DFT results

formula	symmetry	system	functional	avg. 1NN radial relaxation around the defect (+ outward, − inward) [Å]	maximum atomic displacement in the host lattice [Å]
CuAu-ordered Ga<sub>2</sub>AsSb	-	neutral Sb on the As site (Sb<sub>As</sub>), supercell of 32 atoms	PBEsol	0.131	0.131
Mg<sub>3</sub>Zn<sub>4</sub>O<sub>7</sub>	R3m, #160	neutral Mg vacancy defect (Vac<sub>Mg</sub>) (site 1 of 3), supercell of 42 atoms	PBE	0.287	0.311
SrGa<sub>2</sub>H<sub>2</sub>	P-3m1, #164	neutral Sr vacancy defect (Vac<sub>Sr</sub>), supercell of 40 atoms	r2SCAN	0.066	0.072
CuAl<sub>2</sub>SiN<sub>4</sub>	P-6m2, #187	neutral Al on the Cu site (Al<sub>Cu</sub>), supercell of 32 atoms	PBEsol	-0.047	0.503
FeNbSe4	P-6m2	neutral Nb-on-Fe antisite, 24-atom cell	rev-vdW-DF2	0.151	0.153
In<sub>2</sub>GaAlO<sub>6</sub>	R3, #146	neutral Ga vacancy defect (Vac<sub>Ga</sub>), supercell of 40 atoms	PBEsol	0.165	0.300
GaAlAsSb	P3m1, #156	neutral As on the Sb site (As<sub>Sb</sub>), supercell of 36 atoms	PBEsol	-0.127	0.145
SnGeSSe	R3m, #160	neutral Sn vacancy defect (Vac<sub>Sn</sub>), supercell of 28 atoms	PBEsol	0.066	0.161
PbSi<sub>2</sub>Ge<sub>3</sub>	P3m1, #156	neutral Ge on the Pb site (Ge<sub>Pb</sub>), supercell of 24 atoms	PBE	-0.183	0.230
TiO<sub>2</sub> (titania)	P6<sub>4</sub>22, #181	neutral O vacancy defect (Vac<sub>O</sub>), supercell of 27 atoms	PBEsol	-0.163	0.343
Zn2HfSnO6	R3	neutral Sn-on-Zn antisite (site 2 of 2), 40-atom cell	PBE	0.295	0.298
rock-salt lead(II) selenide	-	neutral Pb vacancy defect (Vac<sub>Pb</sub>), supercell of 32 atoms	PBE	0.048	0.072
spinel zinc gallate	-	neutral Ga vacancy defect (Vac<sub>Ga</sub>), supercell of 28 atoms	r2SCAN	0.180	0.204
TaSSe	P3m1, #156	neutral Se vacancy defect (Vac<sub>Se</sub>) (site 1 of 4), supercell of 36 atoms	PBE+D3(BJ)	0.265	0.551
InGaO<sub>3</sub>	R-3, #148	neutral In vacancy defect (Vac<sub>In</sub>), supercell of 40 atoms	PBE	0.143	0.191
Ge<sub>3</sub>Si	R-3m, #166	neutral Ge on the Si site (Ge<sub>Si</sub>), supercell of 72 atoms	PBE	0.044	0.046
Re<sub>3</sub>MoO<sub>12</sub>	P4/mmm, #123	neutral O vacancy defect (Vac<sub>O</sub>) (site 1 of 4), supercell of 32 atoms	r2SCAN	0.186	0.204
MnCoB2	I-4m2	neutral Mn vacancy, 32-atom cell	PBEsol	-0.019	0.089
orthorhombic La-123	-	neutral O vacancy defect (Vac<sub>O</sub>) (site 2 of 4), supercell of 26 atoms	PBE	0.087	0.192
MoSi<sub>2</sub> (molybdenum disilicide)	Fmmm, #69	neutral Mo vacancy defect (Vac<sub>Mo</sub>), biaxial ε<sub>∥</sub> = +0.75% on (110), 27 atoms/cell	PBE	-0.022	0.042
TiSnS<sub>4</sub>	P-3m1, #164	neutral S on the Sn site (S<sub>Sn</sub>), biaxial ε<sub>∥</sub> = -1.2% on (0001), 24 atoms/cell	PBE+D3(BJ)	-0.106	0.108
Hf2ZrCN2	P-3m1	neutral C-on-N antisite, 24-atom cell	r2SCAN	-0.012	0.016
Hf4S2Se3Te3	P3m1	neutral Te vacancy (site 2 of 3), 36-atom cell	PBE+D3(BJ)	0.263	0.305
HfSnSi<sub>2</sub>O<sub>8</sub>	I-4m2, #119	neutral Si vacancy defect (Vac<sub>Si</sub>) (site 2 of 2), supercell of 36 atoms	PBE	0.177	0.484
silicon-XII	-	neutral single vacancy (Vac<sub>Si</sub>) (site 2 of 2), supercell of 32 atoms	PBEsol	0.045	0.716
In<sub>4</sub>GaP<sub>5</sub>	Cm, #8	neutral Ga on the In site (Ga<sub>In</sub>) (site 3 of 4), supercell of 30 atoms	PBE	-0.138	0.142
HfZrSe<sub>2</sub>Te<sub>2</sub>	P-3m1, #164	neutral Se vacancy defect (Vac<sub>Se</sub>), supercell of 24 atoms	r²SCAN+D3(BJ)	0.101	0.102
TiTaNbC3	P3m1	neutral Ta vacancy, 24-atom cell	PBEsol	0.042	0.072
Pt2GeSi	Pmma	neutral Si-on-Ge antisite, 32-atom cell	PBEsol	-0.055	0.063
hexagonal indium(III) nitride	-	neutral N vacancy defect (Vac<sub>N</sub>), biaxial ε<sub>∥</sub> = -1.5% on (0001), 36 atoms/cell	PBEsol	-0.069	0.082
Hf<sub>2</sub>Ti<sub>2</sub>NbN<sub>5</sub>	R3m, #160	neutral N vacancy defect (Vac<sub>N</sub>) (site 1 of 5), supercell of 40 atoms	r2SCAN	0.049	0.137
Ge<sub>11</sub>Si	P3m1, #156	neutral Ge vacancy defect (Vac<sub>Ge</sub>) (site 5 of 11), supercell of 48 atoms	PBE	-0.284	0.337